Compound & Space group & Case & Functional & Density of states within about 0.2 eV of the Fermi level [states/eV per atom] \\
\hline
RbAg3I6 & Cmmm & at 1.5 GPa & DFT-PBEsol & 0.432 \\
Nb$_{2}$Ti$_{3}$C$_{4}$ & C2/m & -1.2% biaxial strain in the (010) plane & WC & 0.357 \\
Au$_{5}$Mg$_{2}$P$_{2}$ & P4/mmm & - & MS-B86bl & 0.211 \\
CoZr$_{4}$ & Ibam & - & HLE17 & 1.424 \\